DFT results

| Crystal | Functional | Remark | Thermochemical threshold energy at 0 K [eV] |
|---|---|---|---|
| the gas-phase dissociative ionization e⁻ + SeCl(NCO) → SeCl + NCO⁺ + 2 e⁻ | ωB97M-V//ωB97X-D3(BJ) | not checked against measurements | 14.10 |
| dissociative ionization of gaseous ZrF(OH)2 by electron impact to give ZrF(OH) + OH⁺ + 2 e⁻ | PBE0-D3(BJ)//ωB97X-D3(BJ) | not checked against measurements; a ground state's spin is unsure | 18.53 |
| gas-phase dissociative electron attachment e⁻ + InMe2Et → InMe2⁻ + C2H5 | PBE0-D3(BJ)//ωB97X-D3(BJ) | not checked against measurements | 1.19 |
| dissociative electron attachment to gas-phase CoOBr2 yielding Br⁻ and CoOBr | PBE0-D3(BJ)//ωB97X-D3(BJ) | not checked against measurements; the double hybrid and the other functionals disagree | -1.94 |